crystal, system, functional, remark, "E_a,des of the gaseous product at 250 °C (Arrhenius) [eV]", "lg(k_des/s⁻¹) for gaseous product desorption, T = 250 °C"
Cl-terminated monoclinic HfO2(-111) (2.3 terminal and 6.9 bridging Cl nm⁻²), "reaction Cl* + Hf(NEtMe)4 → NEtMe* + HfCl(NEtMe)3 (Hf(NEtMe)4 = tetrakis(ethylmethylamido)hafnium), 1.31 nm² surface unit cell, gas-phase pressure of 10 Pa", transition-state theory on optB88-vdW//r2SCAN+rVV10, not checked against measurements; includes the strain of a crowded layer, 0.92, 8.6
methylated a-SiO2 (SiOCH model) with 2.8 Si-CH3 and 1.4 OH per nm², "reaction [C7H17NO2Si]H* + Ru(EtCp)2 → [C7H17NO2Si]Ru(EtCp)* + EtCpH (Ru(EtCp)2 = bis(ethylcyclopentadienyl)ruthenium) at a full inhibitor layer of (3-aminopropyl)triethoxysilane (bound by APTES + H* → SiC7H18NO2* + C2H6O; 0.7 per nm²), 1.45 nm² surface unit cell, gas-phase pressure of 10 Pa", transition-state theory on optB88-vdW//r2SCAN+rVV10, not checked against measurements; one patch of a glass that a learned potential made; the separated products may be too high; the slab may have a lower form; with estimated vibrations, 1.00, 9.5